HSE06 predicts that Ru5Pt (P-62m) has a ΔHf of 0.01 eV atom⁻¹.